Simulation summary

r²SCAN ΔSCF on r²SCAN+rVV10 geometries gives a surface Al atom (bonded to 3 O, and to I of the adsorbate; 0.4 Å above the adsorbate-free surface's top heavy atom; one of 3 alike) beside intact adsorbed TiI4 on bare (0001) surface of α-Al2O3 (surface concentration Γ = 0.73 nm⁻²) (remark: its lab check passed, but had no case like this; partly dissociated, with a bond stretched by over 18%; its calibration, in a metal, may not carry over; at best metastable, as a reacted form is lower) a core-level Al 2p3/2 binding energy (from the vacuum level of the adsorbate-free surface, calibrated to one measured line) of 78.74 eV.
r²SCAN ΔSCF on r²SCAN+rVV10 geometries gives a surface Al atom (bonded to H and 3 N; 0.1 Å above the adsorbate-free surface's top heavy atom; one of 2 alike) beside reacted trisilylamine (split into H7NSi3 (on N) and 2 × H (on Al)) on bare, unpassivated (10-10) AlN (surface concentration Γ = 1.08 nm⁻²) (remark: its lab check passed, but had no case like this; its calibration, in a metal, may not carry over; other products may be lower) a core-level Al 2p3/2 binding energy (from the vacuum level of the adsorbate-free surface, calibrated to one measured line) of 77.90 eV.